First-principles data

Calculations on the N_O defect in a-Ga-Zn-O (Ga/Zn = 5/1) with HISS (remark: a learned potential made the glass; not checked against measurements, and a related check on crystals missed; a single hole may be bound too weakly) yield a standard deviation of the effective correlation energy (U) among sites of 0.55 eV.
Calculations on interstitial oxygen in amorphous indium gallium zinc oxide (In:Ga:Zn = 2:1:1) with HSE06 (relaxed in HSE06) (remark: a learned potential made the glass; not checked against measurements, and a related check on crystals missed) yield a standard deviation of the effective correlation energy (U) among sites of 0.29 eV.